[PET-OMat-S+D3(BJ) (machine-learned potential)] In4TeSe2S (P3m1), As substituting for Se (site 2 of 2), 1 in 8: substitutional energy = 1.35 eV
[TPSS] ordered In0.5Ga0.25Al0.25As (No. 25), point defect Sn_Ga, 1/4 substitution (remark: doubtful: it includes the strain energy of another functional's geometry): substitutional energy = 1.09 eV
[DFT-LDA] TaWS4 (No. 187), vanadium incorporated on the Ta sublattice, 1/4 substitution (remark: doubtful: it includes the strain energy of another functional's geometry): substitutional energy = 0.39 eV
[DFT (PBE)] C15 Laves phase BaPd2, point defect Cu_Pd, 1/16 substitution (remark: doubtful: it includes the strain energy of another functional's geometry): substitutional energy = 0.93 eV
[optB88-vdW] HfPt2SeTe5 (No. 156), point defect Bi_Te (site 4 of 5), 1/20 substitution (remark: doubtful: it includes the strain energy of another functional's geometry): substitutional energy = 0.07 eV
[DFT (PBE)] ScInGaN3 (P3m1), Si substituting for Ga, 1 in 4 (remark: doubtful: it includes the strain energy of another functional's geometry): substitutional energy = 0.38 eV
[r²SCAN+rVV10] TaMoS3Se (P3m1), P substituting for S (site 1 of 3), 1 in 12 (remark: doubtful: it includes the strain energy of another functional's geometry): substitutional energy = 2.23 eV
[optB86b-vdW] β-Ti3Au (Pm-3n), Cu substituting for Au, 1 in 8 (remark: doubtful: it includes the strain energy of another functional's geometry): substitutional energy = 1.37 eV